rMS-RPBEl run on TiNbWAl in I4/mmm, no. 139 finished: volume = 17 Å³/atom
r2SCAN-L run on LiRuF6 in P312, no. 149, +2.4% biaxial strain in the (0001) plane finished: largest spin moment on one atom = 2.082 μB, energy relative to the unstrained cell = 1.482 meV/atom, mean in-plane stress, positive in tension = 1.611 GPa
r2SCAN run on Cd3HgZn3Te7 in R3m finished: volume = 32 Å³/atom
r2SCAN run on HfTiAu in P4/nmm, no. 129 (remark: without LO-TO splitting) finished: top optical phonon = 299 cm-1
PBEsol run on V4GaGeC2 in P-6m2, no. 187 finished: volume = 12 Å³/atom
PET-MAD-S 1.6 (machine-learned potential) run on CsScCdI6 in P312, no. 149 finished: energy of formation = -1.4 eV/atom
mBJ run on In2Ga2AlN5 in R3m, no. 160 finished: hole mass (harmonic mean over directions) = 0.613 m_e
PET-OMat-S (machine-learned potential) run on Cu2HgZrSe2Te2 in Fmm2, +1% biaxial strain in the (100) plane finished: lowest optical phonon at the zone centre (negative if imaginary) = 28.97 cm⁻¹